| Crystal | Symmetry | Case | Method | Remark | Result |
|---|---|---|---|---|---|
| gas-phase dissociation Y(NMe2)3 → Y(NMe2)2 + NMe2 | - | - | ωB97M-V//ωB97X-D3(BJ) | not checked against measurements | BDE(0 K) 3.57 eV |
| fluorinated monoclinic HfO2(-111), with 18.3 F per nm², after adding 3.1 HF per nm² | - | one impact of a neutral 25 eV Ar atom, normal incidence at 0 K, aimed 0.1 Å off the highest Hf, the path missing an F 1.7 Å above the top by 0.82 Å and a top-level Hf by 0.10 Å, z measured downward from the host's highest atom, negative above it | r2SCAN molecular dynamics | the total energy wasn't well conserved; one trajectory, not a mean | instantaneous slab kinetic energy (t = 1.2 fs) 0.00 eV; instantaneous slab kinetic energy (t = 7.1 fs) 0.00 eV; instantaneous slab kinetic energy (t = 13 fs) 0.06 eV; instantaneous slab kinetic energy (t = 20.4 fs) 3.37 eV; instantaneous slab kinetic energy (t = 29.5 fs) 13.13 eV; instantaneous slab kinetic energy (t = 39.8 fs) 11.39 eV |
| Ir in place of one Al atom 2.3 Å below the Al-terminated θ-CuAl2(001) surface | - | - | BEEF-vdW on rescaled rev-vdW-DF2 geometries | the same calculation in rev-vdW-DF2 missed its lab check on pure metals | substitutional formation energy E$_{form}$ (Ir supplied by solid iridium, Al removed to solid aluminum) -0.68 eV; energy change on moving the impurity to this site from an equivalent site 4.7 Å below the surface -0.03 eV |
| monoclinic YAl$_{3}$N$_{4}$ | #8 | gold in an interstitial position ($\mathrm{Au_{i}}$), ordered phase of the alloy | r²SCAN | this charge state isn't settled | nearest-neighbour Au–N distance, charge state +3 2.03 Å; nearest-neighbour Au–N distance, charge state +1 1.96 Å |
| amorphous In-Ga oxide (In:Ga = 1:2) | - | O atom (of a hydroxyl; neighbours Ga at 1.88 Å (which has 4 O), Ga at 1.91 Å (5 O); H at 0.984 Å; 0.98 Å from the defect) at interstitial H (charge +1; as a hydroxyl; nearest metals Ga at 2.6 Å, Ga at 2.6 Å, Ga at 2.7 Å, Ga at 3.1 Å and In at 3.3 Å) | r2SCAN with half a core hole | such values missed their lab check; a learned potential made the glass; includes a lasting rearrangement of the glass | O K-edge XAS onset shift vs. the same atom in the defect-free structure 1.96 eV; shift of the intensity-weighted mean energy of the O K-edge absorption vs. the same atom with the defect absent 1.46 eV |
| β-Si$_{3}$N$_{4}$ | - | hafnium-vacancy pair ($\mathrm{Hf_{Si}}$–$\mathrm{V_{N}}$), charge -2, spin 1/2, on the N site with 3 Si at a mean 1.74 Å, about Cs symmetry, nucleus: Hf with 3 N at 2.06 to 2.07 Å, part of the defect and with the most spin | HSE | hardly checked against measurements for such a metal; the orbital term is left out, and may be large; the isotropic part lacks core polarization | isotropic component of the ¹⁷⁷Hf hyperfine tensor -9.07 MHz; ¹⁷⁷Hf dipolar HFC A$_{dip}$ (A∥ = A$_{iso}$ + 2A_dip) 16.0 MHz |
| one additional C atom incorporated in an amorphous TiSi matrix | - | mean across supercells, quantum tunneling not included | PBEsol + harmonic transition-state theory on rescaled r2SCAN geometries and vibrations | not checked against measurements; a site's energy may be too low, if the glass itself settled; a most stable site has a host atom moved to another place, and a lower one may have been missed; for H in metallic glasses such barriers are mostly above the measured ones; a learned potential made the glass; may be off by several orders of magnitude | log10 diff. coeff. (m²/s) at 25 °C -44.1; log10 diff. coeff. (m²/s) at 100 °C -36.6; log10 diff. coeff. (m²/s) at 400 °C -23.2 |
| Ge(100)-(2×1) with one OH and one H on each dimer, all OH on the same side of the dimer row | - | recoil ejection of H from the surface, hydrogen at a depth of 0.66 Å from the slab's highest atom, attached through 1 H–Ge bond, recoiling perpendicularly outward, 0 K, 1.28 nm² cell | r2SCAN molecular dynamics | this method missed its lab check on differences between elements' cohesive energies | threshold recoil energy E$_{th}$ 3.22 eV; recoil threshold in units of the frozen-atom removal energy 1.02 |
| TaCp adsorbed on Si-terminated TaSi2(10-12) precovered with 11.8 Si per nm² | - | A = 1.53 nm² | rev-vdW-DF2 | this method missed its lab check on clean surfaces | formation energy relative to Ta(s), CH$_{4}$(g) and H$_{2}$(g) 3.11 eV; change in adsorbate binding energy from the clean surface (positive = weakened, negative = strengthened) -0.48 eV |
| a-In–Ga–Zn–O with cation ratio In:Ga:Zn = 1:3:2 | - | O atom (bonded to 1 In, 1 Ga and 2 Zn; 3.59 Å from the defect) at an O vacancy (charge 0; the missing O was bonded to 2 Ga and 2 Zn; nearest metals Zn at 1.5 Å, Ga at 1.5 Å, Zn at 2.3 Å, Ga at 2.3 Å and Ga at 3.5 Å) | HSE06 on r2SCAN geometries | such values missed their lab check; a learned potential made the glass | electric quadrupole coupling constant C_Q of the O-17 nucleus 4.12 MHz |
| a-In–Ga–Zn–O with cation ratio In:Ga:Zn = 3:1:1 | - | H atom (neighbours Zn at 1.68 Å (which has 4 O), In at 1.79 Å (4 O); nearest O at 2.44 and 2.48 Å) at an O vacancy holding one H (charge +1; as H on metal; the missing O was bonded to 2 In and 2 Zn; nearest metals Zn at 1.5 Å, In at 2.2 Å, In at 2.3 Å, Zn at 2.3 Å and Zn at 3.4 Å) | LAK on r2SCAN geometries | such values missed their lab check, which had only other elements; a learned potential made the glass | C_Q (e²qQ/h) of ²H 0.053 MHz; electric field gradient asymmetry parameter 0.65 |
| orthorhombic NiSi | #62 | V_Ni–Br complex, Br coordination: 5 Ni + 3 Si, one Si atom shifted from Si site to Ni site | RPBE on rescaled r2SCAN geometries | not checked against measurements; the small cell strains the interstitial, raising its energy | ZPE-uncorrected E$_{bind}$(Br_i–vacancy) with attraction taken as positive 1.76 eV; zero-point-corrected vacancy binding energy E$_{bind}$ of interstitial Br (ZPE from r2SCAN, positive when binding is favorable) 1.76 eV |
| the gas-phase oxidative addition Rh(MeCp) + PH3 → RhH(MeCp)(PH2) | - | - | ωB97X-D3(BJ) | - | P–H distance in the product (broken bond) 2.35 Å; Mayer bond index for the cleaved P-H bond in the product 0.11; product Rh-P bond length (bond formed by the reaction) 2.14 Å; Mayer bond order (MBO) of the newly formed Rh–P bond in the product 1.31; product Rh-H bond length (bond formed by the reaction) 1.57 Å; Mayer bond order (MBO) of the newly formed Rh–H bond in the product 0.82 |
| surface-hydroxylated α-Al$_{2}$O$_{3}$(0001) with bridge-bonded OH at an areal density of 15.3 nm⁻² | - | band of the symmetric Si-O stretch of O bonded to C and Si (mixed with the skeletal bend at Si bonded to C and three O; the higher in wavenumber of 2 such; one mode per cell) at the reacting site after the step O-H* + SiPh(OMe)3 → O-SiPh(OMe)2* + MeOH, simulation cell of 1.4 nm² | GGA-PBEsol | the product may have lower forms | mean bond length ⟨r⟩ of the stretching bonds 1.665 Å |
| zinc-blende InP | F-43m | Be on In's site next to O on P's site, in its lowest form at each charge | DD-r2SCAN | - | defect relaxation volume in charge state +2 at E$_{F}$ = E$_{VBM}$ 15.3 Å³; defect relaxation volume in charge state +2 at E$_{F}$ = E$_{CBM}$ 43.4 Å³; minimum dE_f/dε over defect orientations for biaxial tensile strain in the (001) plane, q = +2, E$_{F}$ at the VBM -90 meV/%; upper bound over defect orientations of the formation energy change per unit tensile biaxial strain in the (001) plane, charge +2, Fermi level at VBM -7 meV/%; strain sensitivity of the defect formation energy under [110] uniaxial tensile stress, signed minimum over orientations (q = +2, Fermi level at VBM) -58 meV/%; formation energy change per unit tensile strain under [110] uniaxial stress, highest value over orientations, q = +2, E$_{F}$ at the valence band maximum 11 meV/% |
| a-GaZnO (Ga:Zn = 5:1) | - | O atom (neighbours Ga at 1.91 Å (which has 4 O), Ga at 1.93 Å (4 O), Ga at 2.00 Å (4 O); 2.1 Å from the defect) at an O vacancy (charge +2; the missing O was bonded to 3 Ga; nearest metals Ga at 1.9 Å, Ga at 2.8 Å, Ga at 2.9 Å, Ga at 3.1 Å and Ga at 3.6 Å) | r2SCAN with half a core hole | such values missed their lab check; a learned potential made the glass; includes a lasting rearrangement of the glass | O K-edge XAS onset shift vs. the same atom in the defect-free structure 0.85 eV; shift of the intensity-weighted mean energy of the O K-edge absorption vs. the same atom with the defect absent -0.13 eV |
| clean MgO(100) | - | one impact of a neutral 50 eV Ar atom, incident along the normal, aimed at a point 0.1 Å from the highest Mg atom, on a line that passes 0.10 Å from Mg at the top and 0.09 Å from O 2.1 Å below the top, slab at 0 K, depths below the host's highest atom, negative above it | r2SCAN molecular dynamics | one trajectory, not a mean | instantaneous slab kinetic energy (t = 0.8 fs) 0.00 eV; instantaneous slab kinetic energy (t = 5 fs) 0.00 eV; instantaneous slab kinetic energy (t = 9.2 fs) 0.00 eV; instantaneous slab kinetic energy (t = 13.4 fs) 0.00 eV; instantaneous slab kinetic energy (t = 17.7 fs) 0.94 eV; instantaneous slab kinetic energy (t = 20.8 fs) 12.97 eV |
| cubic ordered ZnSe$_{0.25}$S$_{0.75}$ | #215 | substitutional hydrogen on the selenium site ($\mathrm{H_{Se}}$), chemically ordered alloy, growth conditions giving the lowest formation energy, Δμ(H) = -0.71 eV, Δμ(Se) = -1.7 eV with respect to elemental H and Se | r2SCAN with HSE06 band edges | not checked against measurements | formation energy (charge +1, Fermi level at VBM) 0.56 eV; formation energy (charge 0, Fermi level at VBM) 3.17 eV; formation energy (charge -1, Fermi level at VBM) 5.03 eV; formation energy (charge -2, Fermi level at VBM) 8.76 eV; formation energy ΔE$_{f}$ with the Fermi level at the center of the bandgap 2.08 eV |
| a free-standing (111) film of 5 cation layers cut from polar orthorhombic (Pca21) ZrO2 | - | polar axis c, with 4 H2O taken up on each face per 46 Å² cell | r2SCAN+rVV10 | not checked against measurements | ⟨M–O⟩ bond length of 2-coordinated O at the negative polar (P⁻) termination 2.03 Å; average Bader charge of O bonded to 2 cations at the negative polar face -1.29 e |
| amorphous InGaZnO4 | - | O atom (bonded to 3 In and 1 Zn; 3.73 Å from the defect) at interstitial H (charge +1; as a hydroxyl; nearest metals Zn at 2.6 Å, In at 2.6 Å, Ga at 2.6 Å, In at 2.7 Å and Zn at 2.8 Å) | HSE06 on r2SCAN geometries | such values missed their lab check; a learned potential made the glass; includes a lasting rearrangement of the glass | electric quadrupole coupling constant C_Q of the O-17 nucleus 1.63 MHz |
| the reaction Ti(N(CH3)2)4(g) + 2 SiH4(g) → TiSi2(s) + 2 HN(CH3)2(g) + 2 CH3NCH2(g) + 4 H2(g) | - | - | rev-vdW-DF2 | this method missed its lab check, putting depositions too far uphill | reaction energy from total electronic energies 2.11 eV; Gibbs free energy change at 200 °C for gaseous reactants and products each at 1 bar -1.19 eV; Gibbs free energy change at 300 °C for gaseous reactants and products each at 1 bar -1.82 eV; Gibbs free energy change at 400 °C for gaseous reactants and products each at 1 bar -2.46 eV |
| beta-Ga$_{2}$O$_{3}$ | - | carbon-carbon pair ($\mathrm{C_{O}}$–$\mathrm{C_{O}}$), charge +1, at a 3-fold site of O, Ci symmetry, atom: the other of the defect's two C, with 1 C and 2 Ga as neighbours | r²SCAN | - | on-site IFC along the stiffest principal axis (rest of the lattice fixed) 61.9 eV/Å²; on-site IFC (intermediate axis, other atoms fixed) 15.7 eV/Å²; self-force constant along the softest principal axis with the rest of the lattice frozen 7.20 eV/Å² |
| N_i point defect near the SiO$_{2}$-on-Si$_{3}$N$_{4}$ interface | - | in a-SiO$_{2}$, 1.1 Å from interface 2, nearest neighbours 1 N + 1 Si (q = +1) and 3 Si (q = -3) | HSE | one site in one model; includes a wider rearrangement of the stack; the defect moves or rebonds away from this site; not converged with the cell's size; an unsure charge correction; this method missed its lab check; includes rebonding | ΔQ (-1/-3) 16.7 amu^½ Å |
| cubic ordered Ga$_{0.25}$Al$_{0.75}$P | #215 | substitutional nickel on the gallium site ($\mathrm{Ni_{Ga}}$), ordered phase of the alloy | r2SCAN with HSE06 band edges | less sure for a partly filled d or f shell; a charge may not be stable; this method missed its lab check | transition level ε(-/2-) measured from the VBM 2.02 eV; transition level ε(-/2-) measured down from the CBM 0.29 eV |